Computed values

compound	system	functional	remark	result
gaseous SiMe2(nPr)	name: dimethyl(propyl)silicon	r2SCAN-D4//ωB97X-D3(BJ)	not checked against measurements	IP_vert 7.13 eV; first adiabatic ionization energy 6.09 eV; vertical electron affinity 0.13 eV; VDE of the anion 1.30 eV
gaseous VBr2	name: vanadium dibromide	CCSD(T)//ωB97X-D3(BJ)	not checked against measurements	IP_vert 9.28 eV; first adiabatic ionization energy 8.86 eV; vertical electron affinity 1.55 eV; electron affinity (adiabatic) 1.65 eV; VDE of the anion 1.90 eV
gaseous AsMe2	name: dimethylarsenic	ωB97M-V//ωB97X-D3(BJ)	not checked against measurements	IP_vert 7.89 eV; vertical electron affinity 0.55 eV; electron affinity (adiabatic) 0.64 eV; VDE of the anion 0.65 eV
gaseous SnH2(PMe3)	name: dihydrido(trimethylphosphine)tin	r2SCAN-D4//ωB97X-D3(BJ)	not checked against measurements	IP_vert 7.29 eV; first adiabatic ionization energy 6.72 eV; AEA (anion consists of loosely bound fragments) 0.31 eV; VDE (fragmented anion, loosely held together) 1.58 eV